Q: What does HSE06 on r2SCAN geometries give for a Ga atom (bonded to 4 O at 1.82 to 1.91 Å) in a-InGaZnO4 (defect-free, melt-quenched sample 7) (remark: such values missed their lab check; a learned potential made the glass; the sign means little, as η is near 1)?
A: The quadrupole coupling C_Q of ⁷¹Ga is -16.5 MHz.